Ba2 O2 Ru1 Se2(010) in C2/m, #12 (d_slab = 6.0 Å) was studied in SevenNet-0 (machine-learned potential), where its surface energy equals 0.42 J/m2. Al1 P1 S1 Zn1(11-20) in R3m, #160 (d_slab = 13.4 Å) was studied in PBEsol, where its surface energy equals 0.75 J/m2. Ga1 Sc1 Ta1(100) in P4/nmm, #129 (d_slab = 9.7 Å) was studied in PBEsol+SOC, where its work function equals 3.70 eV. Within HSE06, F6 Pb2 Sr1(001) in Immm, #71 (d_slab = 18.6 Å) is found to have a calculated band gap of 5.51 eV. Within v2-sregTM, Se2 Sn1 Ta1(11-20) in P6₃/mmc, #194 (d_slab = 8.5 Å) (remark: doubtful) is found to have a density of states within about 0.2 eV of the Fermi level of 0.336 states/eV per atom. Hf2 O1(001) in Pnnm, #58 (d_slab = 7.9 Å) was studied in r²SCAN+D3(BJ), where its calculated band gap equals 0.00 eV. A neutral Au vacancy in Pd6AuSb2 in C2/m (36-atom cell, from the pure elements) was studied in PBEsol, where its formation energy equals 0.01 eV. Within PET-OMat-S (machine-learned potential), Ba1 Ca1 Ge2 Ni4 in P-6m2, #187 (remark: without LO-TO splitting) is found to have a highest zone-center phonon of 253 cm-1. Within PET-OMat-S (machine-learned potential), Cd3 Hg2 Te5(100) in Imm2, #44 (d_slab = 6.9 Å) is found to have a surface energy of 0.17 J/m2. Neutral lithium at an interstitial site in Hf2 Se8 Sn1 Zr1 in P2/m, #10 (24-atom cell, μ_i = μ_i(pure element)) was studied in rVV10, where its formation energy equals -2.01 eV. Fr2 I6 Th1(10-10) in P-3m1, #164 (d_slab = 14.5 Å) was studied in HISS, where its electron affinity equals 2.12 eV. Cadmium at the indium position in Al5 In1 P3 Sb3 in P3m1, #156 (sublattice concentration 1/4) was studied in HSE06, where its calculated gap between filled and empty levels equals 0.000 eV. Within HISS+SOC, Ge1 Hf1 Pt1 in Pnma, #62 is found to have a volume of 16.6 Å³/atom. Cs1 O4 Os1 Rb1(100) in I-4, #82 (d_slab = 16.6 Å) was studied in mBEEF, where its ionization potential equals 4.44 eV. Within MACE-MPA-0 (machine-learned potential), a neutral Pd vacancy (site 2 of 4) in CaMg2Pd9 in P4/mmm (24-atom cell, from the pure elements) is found to have a formation energy of 1.21 eV. Within r2SCAN, Co3 Sc1 Ti2(101) in P4/mmm, #123 (d_slab = 11.3 Å) (remark: doubtful) is found to have a calculated band gap of 0.00 eV. YInN2 in Pmmm was studied in LDA (remark: doubtful), where its hole mass (harmonic mean over directions) equals 0.452 m_e. Within r²SCAN+D3(BJ), Pt5 Se8 Te2 in P3m1, #156 is found to have a density of states within about 0.4 eV of the Fermi level of 0.303 states/eV per atom. The (100) surface of Pu2Ni2In in P4/mbm (14.2 Å film) was studied in PBEsol (remark: not the ground state), where its magnetic moment equals 2.09 μB/atom. The (100) surface of La4Ag2O in I4/mmm (12.4 Å film) was studied in r²SCAN+D4, where its density of states within about 0.2 eV of the Fermi level equals 1.054 states/eV per atom. V substituting for Ta (next to 12 Co) in Ta3RhCo8 in P2/m (1 in 6) was studied in r2SCAN, where its lattice constant a equals 5.119 Å, its lattice constant b equals 3.613 Å, its lattice constant c equals 8.078 Å, its mean distance from the doped site to its 12 nearest neighbours equals 2.498 Å and its change in volume per atom equals -1.471 %. Within r²SCAN+rVV10, Bi substituting for Te (6-fold site) in BaCaMnTe3 in Cmcm (1 in 18) (remark: not the ground state; doubtful: it includes the strain energy of another functional's geometry) is found to have a substitution energy of 2.26 eV. An ultrathin sheet of Br6 Mn2 Pb1 in C2/m, #12 (1-layer-thick film) was studied in rVV10, where its electron affinity equals 4.51 eV. Within PET-OMAD-S (machine-learned potential), the (100) surface of B5N4P in I-4 (6.0 Å film) is found to have a surface energy of 2.82 J/m2. Zinc at the platinum position (next to 4 Mn and 8 Pt) in Mn1 Pt6 Y1 in P4/mmm, #123 (sublattice concentration 1/24) was studied in r2SCAN, where its lattice constant a equals 4.023 Å, its lattice constant c equals 7.951 Å, its mean distance from the doped site to its 12 nearest neighbours equals 2.765 Å and its change in volume per atom equals -0.203 %. Within MACE-MPA-0 (machine-learned potential), the (010) surface of In2SnTeO8 in Cmmm (7.0 Å film) is found to have a surface energy of 0.39 J/m2. Nb3 O10 Sr4 in I4/mmm, #139 was studied in rev-vdW-DF2, where its density of states within about 0.4 eV of the Fermi level equals 0.251 states/eV per atom. Co1 Pt2(110) in I4/mmm, #139 (d_slab = 9.6 Å) was studied in HSE03, where its calculated band gap equals 0.00 eV. Within LDA, a neutral K vacancy in KNa2NiO2 in I4/mmm (30-atom cell, from the pure elements) (remark: doubtful: it includes the strain energy of another functional's geometry) is found to have a formation energy of 1.33 eV. Gd1 O2 Rb1(11-20) in R-3m, #166 (d_slab = 7.0 Å) was studied in LDA (remark: doubtful: it includes the strain energy of another functional's geometry), where its surface energy equals 1.02 J/m2. Within LDA, bismuth at the germanium position in Ge1 Si2 Sn1 in P-3m1, #164 (sublattice concentration 1/8) (remark: doubtful: it includes the strain energy of another functional's geometry) is found to have a substitution energy of 1.08 eV. Within r²SCAN+SOC, Bi1 Ge1 Sc4 Te2 in P2/m, #10 is found to have a formation energy of -1.14 eV/atom.